DFT results

Q: What does r2SCAN give for Ni2Mg2Ge (C2/c, no. 15)?
A: The mass per unit volume is 5.26 g cm⁻³, the energy relative to competing phases is 55 meV per atom, the cohesive energy is 3.62 eV per atom and the D(E_F) is 0.48 per eV per atom.